1. TiMoTe₄ (P6̄m2, no. 187), I incorporated on the Te sublattice (I_Te) (next to 3 Mo), site fraction 1/16: rev-vdW-DF2 lattice parameter along the a axis 3.635 Å, c-axis length 13.82 Å, average of the 3 shortest interatomic distances from the doping site 2.768 Å, volume change per atom 0.218 %
2. Ga4Al2P5As (Pmm2), neutral P vacancy (site 1 of 5), 48-atom cell: DFT-PBEsol (remark: doubtful) cell spin magnetic moment 0.333 μ_B, highest spin magnetic moment among all atomic sites 0.032 μ_B
3. (112̄0) Cr₂CO surface (P6̄m2, no. 187), film 5.4 angstroms in thickness: DFT-PBE (remark: doubtful) work function φ 4.49 eV
4. Bi₂Sb₂As₃Br₃ (Cm, no. 8), atomically thin sheet, 1 monolayer: PET-MAD-S 1.6 (machine-learned potential) (remark: doubtful: it includes the strain energy of another functional's geometry) heat of formation -0.22 eV per atom
5. BiSbO₂Br₂ (Imma, no. 74): SevenNet-l3i5+D3(BJ) (machine-learned potential) Hill-averaged shear modulus G_H 21.17 GPa, Hill-averaged Young's modulus 53.32 GPa, maximum zone-centre phonon frequency ω_max of the modelled cell 517.4 cm-1, ΔE_mix vs. P4/nmm BiOBr and P4/nmm SbOBr -23.61 meV/atom, ν_VRH 0.259
6. ScAl2InO6 (R3): DFT-PBEsol heat of formation -2.82 eV per atom
7. sodium iron arsenide (NaFeAs) (P4/nmm, no. 129), (100) face, film 3.9 angstroms in thickness: DFT-r2SCAN (remark: doubtful: it includes the strain energy of another functional's geometry) surface energy per unit area 1.03 J/m^2
8. L10 NiFe: DFT-PBEsol magnetic moment per atom 1.57 μB per atom [measured: Fe0.5Ni0.5 (alloy, Fm-3m): saturation moment per atom = 1.56 μB (single crystal, 300 K, disordered, volume magnetization)]
9. ordered MoSe₁.₅Te₀.₅ (Cm, no. 8), atomically thin sheet, 1 monolayer: PBE+D3(BJ) (remark: doubtful) electron affinity 3.55 eV
10. RuFe2 (Fmmm): PET-OMat-S (machine-learned potential) heat of formation 0.17 eV per atom
11. (010) Ta₂WMo₂ surface (Fmmm, no. 69), film 4.6 angstroms in thickness: DFT-PBEsol near-Fermi-level density of states (DOS, window half-width ≈ 0.2 eV) 1.208 states/eV per atom
12. LuAlO3 (R3c): DFT-PBE volume 10.4 A^3/atom
13. W (Im-3m), neutral H interstitial, 32-atom cell: r²SCAN+SOC near-Fermi-level density of states (DOS, window half-width ≈ 0.4 eV) 0.402 states/eV per atom
14. 4H-carborundum: HSE03 calculated widest band gap in the vicinity of the Fermi level 2.939 eV, calculated E_LUMO − E_HOMO 2.939 eV [measured: band gap = 3.27 eV (4H)]
15. (010) YSc₃InN₅ surface (Imm2, no. 44), film 6.9 angstroms in thickness: optB88-vdW electron affinity 3.24 eV
16. SiSSe, sheet: DFT-PBE (remark: doubtful) valence band maximum below the vacuum level 5.83 eV